{"formula": "LiRhGa2", "sg": "Fm-3m", "xc": "r2SCAN + Boltzmann transport with electron-phonon scattering", "remark": "this method missed its lab check", "phonon-limited electrical resistivity at 295 K [μΩ cm]": 16.5, "electron mean free path λ at 295 K, from the ρλ product and the phonon-limited resistivity [nm]": 4.96}
{"formula": "TiNi2Cu", "sg": "Pmmn", "case": "with the a axis shorter than b", "xc": "RPBE + Boltzmann transport", "remark": "the same calculation in r2SCAN missed its lab check", "ρ_ph along the a axis at 295 K [μΩ cm]": 11.4, "phonon-limited electrical resistivity along b at 295 K [μΩ cm]": 13.5, "ρ_c(295 K), phonon-limited [μΩ cm]": 29.7, "average electrical resistivity over crystal directions at 295 K, phonon scattering only [μΩ cm]": 15.4}
{"formula": "CaRh2Ge2", "sg": "I4/mmm", "xc": "RPBE + Boltzmann transport", "remark": "the same calculation in r2SCAN missed its lab check", "ρ_ph along the a axis at 295 K [μΩ cm]": 18.6, "ρ_c(295 K), phonon-limited [μΩ cm]": 10.3, "average electrical resistivity over crystal directions at 295 K, phonon scattering only [μΩ cm]": 14.6}
{"formula": "L12 TiPd3", "xc": "RPBE + Boltzmann transport with electron-phonon scattering", "remark": "the same calculation in r2SCAN missed its lab check", "phonon-limited electrical resistivity at 295 K [μΩ cm]": 14.5, "electron mean free path λ at 295 K, from the ρλ product and the phonon-limited resistivity [nm]": 22.2}
{"formula": "ZrCl", "sg": "R-3m", "xc": "PBEsol + Boltzmann transport with electron-phonon scattering", "remark": "the same calculation in r2SCAN missed its lab check; without dispersion, so weakly bound layers or chains may lie too far apart; the lattice has imaginary phonons at 295 K in one or more functionals", "ρ_ph along the a axis at 295 K [μΩ cm]": 151, "ρ_c(295 K), phonon-limited [μΩ cm]": 80300, "phonon-limited electrical resistivity at 295 K from the direction-averaged conductivity [μΩ cm]": 226, "electron mean free path λ at 295 K, from the ρλ product and the phonon-limited resistivity [nm]": 2.26}
{"formula": "ZrTi2Ga4", "sg": "I4/mmm", "xc": "r2SCAN + Boltzmann transport with electron-phonon scattering", "remark": "this method missed its lab check", "ρ_ph along the a axis at 295 K [μΩ cm]": 49.4, "ρ_c(295 K), phonon-limited [μΩ cm]": 22.2, "phonon-limited electrical resistivity at 295 K from the direction-averaged conductivity [μΩ cm]": 35.0, "electron mean free path λ at 295 K, from the ρλ product and the phonon-limited resistivity [nm]": 3.79}
{"formula": "Ta2N", "sg": "P-3m1", "xc": "RPBE + Boltzmann transport", "remark": "the same calculation in r2SCAN missed its lab check", "ρ_ph along the a axis at 295 K [μΩ cm]": 21.0, "ρ_c(295 K), phonon-limited [μΩ cm]": 12.6, "average electrical resistivity over crystal directions at 295 K, phonon scattering only [μΩ cm]": 17.1}
{"formula": "ReBe2", "sg": "P63/mmc", "xc": "PBEsol + Boltzmann transport", "remark": "the same calculation in r2SCAN missed its lab check", "ρ_ph along the a axis at 295 K [μΩ cm]": 16.7, "ρ_c(295 K), phonon-limited [μΩ cm]": 11.5, "average electrical resistivity over crystal directions at 295 K, phonon scattering only [μΩ cm]": 14.5}
{"formula": "face-centered cubic elemental rhodium", "xc": "r2SCAN + Boltzmann transport", "phonon-limited electrical resistivity at 295 K [μΩ cm]": 4.50, "phonon-limited electrical resistivity at 373 K [μΩ cm]": 5.83, "phonon-limited electrical resistivity at 673 K [μΩ cm]": 10.9}
{"formula": "MoPt2", "sg": "Immm", "xc": "PBEsol + Boltzmann transport", "remark": "the same calculation in r2SCAN missed its lab check; the lattice has imaginary phonons at 295 K in one or more functionals", "ρ_ph along the a axis at 295 K [μΩ cm]": 8.66, "phonon-limited electrical resistivity along b at 295 K [μΩ cm]": 16.6, "ρ_c(295 K), phonon-limited [μΩ cm]": 24.2, "average electrical resistivity over crystal directions at 295 K, phonon scattering only [μΩ cm]": 13.8}
{"formula": "SrAu5", "sg": "P6/mmm", "xc": "PBEsol + Boltzmann transport", "remark": "the same calculation in r2SCAN missed its lab check", "ρ_ph along the a axis at 295 K [μΩ cm]": 18.6, "ρ_c(295 K), phonon-limited [μΩ cm]": 6.80, "average electrical resistivity over crystal directions at 295 K, phonon scattering only [μΩ cm]": 11.8}
{"formula": "Ni2ZrAl", "sg": "Fm-3m", "xc": "RPBE + Boltzmann transport", "remark": "the same calculation in r2SCAN missed its lab check; the lattice has imaginary phonons at 295 K in one or more functionals; the mean free path is too short for Boltzmann transport to be reliable", "phonon-limited electrical resistivity at 295 K [μΩ cm]": 59.3, "phonon-limited electrical resistivity at 373 K [μΩ cm]": 74.4, "phonon-limited electrical resistivity at 673 K [μΩ cm]": 124}
{"formula": "Heusler MgNi2In", "xc": "r2SCAN + Boltzmann transport", "remark": "this method missed its lab check", "phonon-limited electrical resistivity at 295 K [μΩ cm]": 6.36, "phonon-limited electrical resistivity at 373 K [μΩ cm]": 8.18, "phonon-limited electrical resistivity at 673 K [μΩ cm]": 15.0}
{"formula": "ZrAu3", "sg": "Pmmn", "case": "axes labelled so that a is shorter than b", "xc": "r2SCAN+SOC + Boltzmann transport", "remark": "the same calculation in r2SCAN missed its lab check", "ρ_ph along the a axis at 295 K [μΩ cm]": 39.7, "phonon-limited electrical resistivity along b at 295 K [μΩ cm]": 25.5, "ρ_c(295 K), phonon-limited [μΩ cm]": 49.9, "average electrical resistivity over crystal directions at 295 K, phonon scattering only [μΩ cm]": 35.5}
{"formula": "B2 LuCd", "xc": "RPBE + Boltzmann transport with electron-phonon scattering", "remark": "the same calculation in r2SCAN missed its lab check", "phonon-limited electrical resistivity at 295 K [μΩ cm]": 15.0, "electron mean free path λ at 295 K, from the ρλ product and the phonon-limited resistivity [nm]": 7.98}
{"formula": "MgZr2", "sg": "R-3m", "xc": "r2SCAN + Boltzmann transport with electron-phonon scattering", "remark": "this method missed its lab check", "ρ_ph along the a axis at 295 K [μΩ cm]": 40.0, "ρ_c(295 K), phonon-limited [μΩ cm]": 215, "phonon-limited electrical resistivity at 295 K from the direction-averaged conductivity [μΩ cm]": 54.9, "electron mean free path λ at 295 K, from the ρλ product and the phonon-limited resistivity [nm]": 3.97}